DFT results

DFT (PBEsol) predicts that W substituting for Zr in HfZrVN3 in P3m1 (1 in 4) has a spin polarization near E_F of -2.04 %, a total magnetization of the cell of 0.388 Bohr magnetons and a maximum local spin moment of 0.484 Bohr magnetons.